According to B3LYP-D4/C-PCM with no outer waters, aqueous [TiCl(OH)4]²⁻ (trigonal bipyramidal, doublet) has a Ti–Cl bond length of 2.632 angstrom, a shortest distance from Ti to a coordinated hydroxide oxygen of 1.954 angstrom and a Ti–OH bond length (max) of 1.996 angstrom.